First-principles data

Compound & Space group & Theory & C$_{44}$ [GPa] & ν$_{VRH}$ \\
\hline
C3 Hf1 Ti2 & P-3m1 & PET-MAD-S 1.6 (machine-learned potential) & 156.2 & 0.260 \\